1. ordered Mg0.5Cd0.5S (P-4m2), (001) biaxial strain, ε_∥ = -3.6%, ε_⊥ = 0: B3LYP calculated smallest direct gap 3.683 eV
2. CsNbO3 (P4mm): TPSSh calculated smallest direct gap 3.550 eV
3. Al2Se5 (I4/m): r2SCAN calculated smallest direct gap 2.128 eV
4. Mg3Hf2TiIr3Al3 (Imm2), biaxially strained by +1.5% in the (001) plane: r2SCAN calculated smallest direct gap 1.420 eV
5. ordered In0.25Al0.75Te (P63mc): HSE06+D3(BJ) calculated smallest direct gap 2.068 eV, hole mass (harmonic mean over directions) 0.305 m_e, shear modulus (Hill average) 19.36 GPa, Young's modulus (Hill average) 47.94 GPa, elastic constant C11 75.64 GPa, elastic constant C12 21.85 GPa
6. ordered In0.25Ga0.25Al0.5N (R-3m), [0001] axis strained uniaxially by -3%: LDA calculated smallest direct gap 2.347 eV
7. Na2TiSe3 (Imm2): r2SCAN calculated smallest direct gap 2.039 eV
8. CH4 (C2/c), at a pressure of 2 GPa: HSE06+D3 calculated smallest direct gap 9.546 eV
9. Sb2S3 (P-3m1): optB88-vdW calculated smallest direct gap 0.379 eV; vs lab value: Sb2S3 (Pnma): smallest direct gap = 1.72 eV (single crystal, optical absorption)
10. Y2C3N6 (C2/m), biaxially strained by -3% in the (001) plane: HSE06 calculated smallest direct gap 3.715 eV, energy relative to the unstrained cell 12.87 meV/atom, mean in-plane stress, positive in tension -5.666 GPa
11. ordered InSe0.75S0.25 (R3m), at a pressure of 1 GPa: r2SCAN+D4 calculated smallest direct gap 0.909 eV
12. C7Si (R3m): r2SCAN calculated smallest direct gap 3.665 eV